With rev-vdW-DF2, we obtain for the band of the rock of CH3 bonded to C (the higher in wavenumber of 2 such; 2 modes per cell) at the reacting site after the step O-H* + Hf(MeCp)2Me(OMe) → O-Hf(MeCp)2Me* + MeOH on α-cristobalite SiO2(101) with 4.9 single silanols per nm² (1.6 nm² cell) (remark: not checked against measurements; the product may have lower forms) a per-cell infrared absorption intensity for light polarized normal to the surface of 22 km/mol.